Q: What does LDA+U give for Rb3VO4 in #121 (in the K3VO4 lattice)?
A: The theoretical E_gap is 3.5 eV.

Task: estimate the LAK result for Zr2S3Te in P3m1 (+0.5% biaxial strain in the (0001) plane).
Answer: theoretical E_gap 0.0 eV

Q: What does r2SCAN give for Mg2TeSe in P4/nmm (4 + 4 superlattice)?
A: The theoretical E_gap is 1.3 eV.

Q: What does OFR2 give for BaSrSn2Se4 in #10?
A: The theoretical E_gap is 1.1 eV.